DFT results

Calculations on NbCrCN (P3m1) with DFT-PBEsol yield a near-Fermi-level density of states (DOS, window half-width ≈ 0.2 eV) of 0.235 states/eV per atom and an average electron speed at the Fermi level of 2.606 10⁵ m/s.
Calculations on Ge2Sb2Te5 (P1) (P1 order with 44% unlike pairs) with DFT-PBE yield a density of 5.924 g/cm³, an average nearest-neighbor distance of 2.873 Å, a unit-cell parameter a of 7.483 Å, a b of 7.590 Å and a lattice parameter c of 11.37 Å. Experiment gives Ge2Sb2Te5 (phase not stated) a density of 6.15 g/cm³ (approximate).
Calculations on cubic Laves phase LuAl2 (Fd-3m) (+0.75% biaxial strain in the (001) plane) with revPBE yield a near-Fermi-level density of states (DOS, window half-width ≈ 0.2 eV) of 0.575 states/eV per atom.
Calculations on O8Ti3Zr (P1) with GFN1-xTB (tight binding) (remark: doubtful: it relaxed to a cell whose proportions differ from the given one's by over 8%) yield a reciprocal of the direction-averaged inverse hole effective mass of 1.413 mₑ.
Calculations on an ultrathin sheet of Se2W with DFT-PBEsol yield a work function φ of 5.0 eV.
With WC, we obtain for SSeZn2 (P3m1) (at 1 gigapascals) a theoretical lowest direct band-gap energy E_dir of 1.479 eV.
Calculations on Al2AsN (F-43m) with DFT-PBE yield a theoretical band gap E_g of 0.0 eV.
Calculations on GeTi5C5Sn (Cm) with MACE-MPA-0 (machine-learned potential) yield an enthalpy of formation of -0.3 eV atom⁻¹.